| Crystal | Space group | Case | Theory | Remark | Result | experiment |
|---|---|---|---|---|---|---|
| TiMo3Se8 | Pmm2 | Ti_Mo^× defect (site 3 of 3), supercell of 48 atoms | vdW-DF3-opt2 | - | N(E) within ~0.4 eV of E_F 0.502 states/eV per atom | - |
| magnesium orthogermanate (Mg2GeO4) | P-3m1 | - | PBEsol0 | - | bulk modulus 123 GPa | Mg2GeO4 (olivine, Pnma): bulk modulus = 122.6 GPa (298 K) |
| chalcopyrite MgSiAs2 | I-42d | Cu substituting for Mg, 1 in 16 | r2SCAN meta-GGA | - | unit-cell edge length a 5.902 Å; c-axis length 10.66 Å; avg. dopant–NN distance (4 neighbors) 2.445 Å; volume change per atom -0.797 % | - |
| Ni5Sn | Cmmm | (100)-oriented surface, film thickness 7.3 Å | r2SCAN meta-GGA | doubtful | work function 4.75 eV | - |
| Hf2Ti3Ge4 | P21/c | (010)-oriented surface, film thickness 10.3 Å | HSE06 hybrid DFT | - | calculated E_gap 0.00 eV | - |
| Na2SrCoO4 | I-4 | (100) surface, 11.4 Å film | r2SCAN meta-GGA | - | VBM depth below vacuum 5.11 eV | - |
| chalcopyrite silver indium selenide | I-42d | Ga_In defect, site fraction 1/10 | r2SCAN meta-GGA | - | substitution energy 0.01 eV | - |
| Sr2HgAsSb | Cmc21 | - | r²SCAN+D3(BJ) | - | volume per atom 30.6 Å³ per atom | - |
| Sn2PtS6 | C2/m | - | HSE06+D3 | - | average distance from S to its 3 nearest neighbors 2.493 Å | - |
| CaYPt2 | Fm-3m | Au substituting for Pt, 1 in 16 | DFT-LDA | - | N(E) within ~0.4 eV of E_F 0.457 states/eV per atom | - |
| AuSnSb | P3m1 | Sn_Sb^× defect, supercell of 27 atoms | TM | doubtful | N(E) within ~0.4 eV of E_F 0.518 states/eV per atom | - |
| MgZr2N | R3m | - | PET-MAD-S 1.6 (machine-learned potential) | - | bulk modulus 95 GPa | - |
| SnMoTe4 | P-6m2 | neutral Sn interstitial, 24-atom cell | DFT-LDA | - | N(E) within ~0.4 eV of E_F 0.383 states/eV per atom | - |
| orthorhombic antimony selenide | - | atomically thin sheet, 1 monolayer | DFT-LDA | - | electron affinity (EA) 4.71 eV | Sb2Se3 (Pnma): electron affinity = 4.15 eV |
| Cd4Zn3Te7 | Imm2 | Cu_i^× defect, 28-atom supercell, elemental reference states | DFT (PBEsol) | doubtful | formation energy 1.85 eV | - |
| Sr4AsP3F4 | Cm | - | r2SCAN meta-GGA | - | ΔE_f -2.57 eV per atom | - |